First-principles data

* gas-phase reaction HN(CH3)2 + Si(CH3)(OSiH3)3 → CH4 + Si(OSiH3)3(N(CH3)2), second reactant: a molecular model of a methyl; surface modeled: a low-k organosilicate: ωB97X-D3(BJ) entropy of activation at 298 K with respect to the free reactants (singlet channel, 1 bar standard state) -174.0 J/(mol K), ΔZPE‡ (singlet, relative to separated reactants) -6.3 kJ/mol
* the gas-phase dissociation Fe(C6H6) → Fe + C6H6: PBE0-D3(BJ)//ωB97X-D3(BJ) (remark: not checked against measurements) bond dissociation energy (BDE) at 0 K 0.47 eV
* NH2/NH-terminated amorphous Si3N4 (4.3 NH2/nm², 4.3 NH/nm²), reaction Co(CO)3(NO) → Co(CO)2(NO)* + CO, A = 1.16 nm² per cell: HSE06-D3(BJ)//r2SCAN+rVV10 (remark: not checked against measurements; its edge-sharing tetrahedra may be unusually reactive; its electronic state is in doubt; one patch of a glass that a learned potential made; the slab has a lower form) energy of the adsorbed products relative to the separated reactants -0.21 eV, reaction energy to the fully separated products, referenced to the separated reactants 0.03 eV, reaction energy for desorption of the gaseous product 0.24 eV
* 4H-SiC [P6_3mc], Re incorporated on the C sublattice, substitutional site 2a, coordination number 4 with Si ligands, mean bond length at the site 1.89 Å: r2SCAN with HSE06 band edges (remark: spin-orbit coupling matters here, and is left out; less sure for a partly filled d or f shell; the host's gap may be too narrow) charge-state transition level (0/+) referenced to the VBM 1.93 eV, charge-state transition level (0/+) under the CBM 1.21 eV, charge-state transition level (-/0) referenced to the VBM 2.54 eV, charge-state transition level (-/0) under the CBM 0.60 eV
* amorphous Ta2O5 with 4.7 OH/nm², reaction [C2H3O2]* + Ru(tmm)(CO)3 → [C2H3O2]Ru(tmm)(CO)2* + CO (Ru(tmm)(CO)3 = tricarbonyl(trimethylenemethane)ruthenium) at a full inhibitor layer of acetic acid (bound by AcOH + OH* → C2H3O2* + H2O; 3.9 per nm²), less one molecule per cell,, in-plane cell area 1.27 nm², pressure of the gas 10 Pa: transition-state theory on HSE06-D3(BJ)//r2SCAN+rVV10 (remark: not checked against measurements; from a constrained structure, not a true saddle; one patch of a glass that a learned potential made; the slab has a lower form; with estimated vibrations) log₁₀ of the net reaction rate per surface site (s⁻¹) at 150 °C, side reactions ignored -8.9, log₁₀ of the net reaction rate per surface site (s⁻¹) at 250 °C, side reactions ignored -7.0, log₁₀ of the net reaction rate per surface site (s⁻¹) at 350 °C, side reactions ignored -6.0
* amorphous HfO2 with 6.7 OH/nm², reaction [C4H10O3P]H* + Hf(NMe2)4 → [C4H10O3P]Hf(NMe2)3* + HNMe2 (Hf(NMe2)4 = tetrakis(dimethylamido)hafnium) at a full inhibitor layer of butylphosphonic acid (bound by BuPO3H2 + OH* → PC4H10O3* + H2O; 3.3 per nm²), in-plane cell area 1.19 nm², pressure of the gas 10 Pa: transition-state theory on r2SCAN+rVV10 (remark: not checked against measurements; from a constrained structure, not a true saddle; one patch of a glass that a learned potential made; the top may be a constrained point on the way into the layer; with estimated vibrations) Arrhenius activation energy of the surface reaction starting from the adsorbed state at 250 °C 0.35 eV, log10 of the prefactor of the reaction from the adsorbed state in s⁻¹ at 250 °C 7.5, log10 k_fwd (k_fwd in s⁻¹, adsorbed reactant) at 250 °C 4.1, log10 of the reverse rate constant in s⁻¹ at 250 °C 4.6, log10 of the reaction probability per surface collision at 250 °C -8.5
* amorphous InGaZnO4 with 6.9 OH/nm², bis(ethylcyclopentadienyl)ruthenium adsorbed on a full inhibitor layer of butanethiol (bound by BuSH + OH* → C4H9S* + H2O; 5.2 per nm²), less one molecule per cell,, A = 1.16 nm² per cell: transition-state theory on rev-vdW-DF2//r2SCAN+rVV10 (remark: not checked against measurements; one patch of a glass that a learned potential made; the slab has a lower form; with estimated vibrations) 150 °C rate constant for desorption as the intact molecule, as log10(k/s⁻¹) 11.9
* HfCp(NMe2)3 adsorbed on α-quartz SiO2(0001) with 9.7 geminal silanols per nm², non-dissociative adsorption, θ = 0.70 nm⁻²: ωB97M-V//r2SCAN+rVV10 (remark: the same calculation in r2SCAN+rVV10 missed its lab check; at best metastable, as a reacted form is lower in r2SCAN+rVV10) adsorption energy, negative when adsorption is favourable -0.85 eV
* CO adsorbed on Si(111), with one CH3 on each top Si atom, coverage 0.87 per nm², intact: RPBE-D3//r2SCAN+rVV10 (remark: not checked against measurements) adsorption energy, negative when adsorption is favourable -0.10 eV
* surface-hydroxylated (0001) α-Al2O3 (areal density of bridging OH = 15.3 nm⁻²), C atom (bonded to 2 H, C and Ga; one of 3 alike) of intact adsorbed GaEt3, 0.73 nm⁻² coverage: HSE06 ΔSCF on r2SCAN+rVV10 geometries (remark: its lab check passed, but had no case like this) C 1s binding energy (referenced to the vacuum level of the adsorbate-free surface, calibrated to one measured line) 287.92 eV
* amorphous In-Ga-Zn-O (In:Ga:Zn = 1:3:2), O atom (bonded to 2 Ga and 1 Zn; 3.42 Å from the defect) at an O vacancy (charge +2; the missing O was bonded to 1 In, 1 Ga and 1 Zn; nearest metals In at 2.2 Å, Ga at 2.5 Å, Zn at 2.7 Å, Zn at 3.0 Å and Ga at 3.8 Å): HSE06 on r2SCAN geometries (remark: such values missed their lab check; a learned potential made the glass; includes a lasting rearrangement of the glass) C_Q(¹⁷O) 3.64 MHz
* beta-Ga2O3 [C2/m], vacancy of O, charge +1, spin 1/2, on the O site with 3 Ga at a mean 1.91 Å, about Cs symmetry, nucleus: O with 3 Ga at 1.84 to 1.95 Å, 1.84 Å from the atom with the most spin, mean of 2 alike: PBEsol on HSE06 geometries (remark: this charge is never the stable one) a_iso(¹⁷O) -42.0 MHz, b(¹⁷O) in A∥ = a + 2b -8.76 MHz, nuclear quadrupole coupling constant of ¹⁷O 6.62 MHz, Voronoi spin population of the atom 0.057 electrons
* Mo(C6H6)(CO) adsorbed on Mo(110) with an O precoverage of 8.0 nm⁻², in-plane cell area 1.12 nm²: optB88-vdW//rev-vdW-DF2 (remark: the same calculation in rev-vdW-DF2 missed its lab check on clean surfaces; the layer rearranges into a higher form than its reference, and a lower one may exist) formation energy referenced to solid Mo and gas-phase CH4, H2O and H2 6.47 eV
* gaseous Te(vinyl), name: vinyltellurium: ωB97X-D3(BJ) net Hirshfeld charge on the Te atom 0.04 e, net charge on the vinyl ligand from Hirshfeld population analysis -0.04 e, Hirshfeld spin population on the Te atom 0.86, Hirshfeld α − β electron population of the CH=CH₂ ligand 0.14
* H/Ge(110), neutral C atom on Ge's site, A = 1.36 nm² per surface cell: ωB97M-V//r2SCAN+rVV10 (remark: r2SCAN+rVV10 missed its lab check) energy change on moving the atom from the sixth layer to the top layer -1.63 eV, E(layer 2) − E(layer 6) -0.46 eV, subsurface segregation energy from layer 6 to layer 3, negative if favored -0.11 eV, segregation energy from the sixth to the fourth atomic layer, negative if favourable -0.04 eV
* zinc-blende AlP [F-43m], Zr incorporated on the Al sublattice, charge state +1, free-carrier scattering neglected: r2SCAN + T-matrix and Boltzmann transport (remark: this method missed its lab check on dopants that give free carriers; the defect's scattering is probably a little low) defect concentration giving ΔκL/κL,0 = −10% at room temperature 2.9e+18 cm⁻³, defect concentration giving ΔκL/κL,0 = −50% at room temperature 5.9e+19 cm⁻³